Simulation summary

optB88-vdW//rev-vdW-DF2 run on reaction CH3OH* → CH3* + OH* on Ir(111) precovered with 1.9 (MeCp) per nm², A = 1.61 nm² (remark: the same calculation in rev-vdW-DF2 missed its lab check on clean surfaces' barriers; it binds differently on the clean surface; the clean surface's cell may differ in width) finished: ΔE_a,app (covered − clean), with gas-phase reference states = -0.13 eV
r2SCAN+rVV10//rev-vdW-DF2 run on H-H bond scission in adsorbed H2 to give 2 H* on Ru(0001) precovered by 11.8 F nm⁻², A = 1.02 nm² (remark: the same calculation in rev-vdW-DF2 missed its lab check on clean surfaces' barriers; it binds differently on the clean surface) finished: ΔE_a,app (covered − clean), with gas-phase reference states = 0.97 eV